DFT results

Compound & Symmetry & Method & Energy per atom referenced to the I222 structure [meV atom⁻¹] \\
\hline
InGaTe2 & I4cm & PET-MAD-S 1.6 (machine-learned potential) & -55.80 \\